Computed values

Formula	Symmetry	Functional	Result
cubic perovskite HgCsF3	-	r²SCAN+rVV10	magnetic moment 0.00 Bohr magnetons per atom
half-Heusler BiNiSc	F-43m, cubic	r²SCAN+rVV10	DOS effective mass of electrons mde 2.57 m_e; smallest principal value of the conduction-band effective mass tensor 0.73 m_e; electron effective mass in the heaviest direction 0.73 m_e; vertical energy gap from the conduction band edge to the next band up 1.55 eV; hole density-of-states effective mass 1.20 m_e; hole effective mass in the lightest direction 0.38 m_e